{"compound": "α-cristobalite SiO2(101) at a hydroxyl coverage of 4.9 nm⁻² (one OH per silanol Si)", "system": "reaction O-Si(SiCl3)Cl(OH)* + H2O → O-Si(SiCl3)(OH)2* + HCl (co-reactant's ligand exchange; following O-H* + Si2Cl6 → O-Si(SiCl3)Cl2* + HCl and then O-Si(SiCl3)Cl2* + H2O → O-Si(SiCl3)Cl(OH)* + HCl; the grafted Si is bonded to one O of the surface; SiCl3 = trichlorosilyl), slab area 1.63 nm² per cell", "method": "HSE06-D3(BJ)//r2SCAN+rVV10", "remark": "not checked against measurements", "reactant adsorption energy (negative if bound) [eV]": -0.75, "energy of the separated products relative to the separated reactants [eV]": 0.00, "reaction energy ΔE at the best site sampled, with reactants and products at infinite separation [eV]": -0.05, "reaction energy ΔEr before product desorption, referenced to the separated reactants [eV]": -0.40, "energy cost of releasing the product molecule from the surface into the gas phase [eV]": 0.39}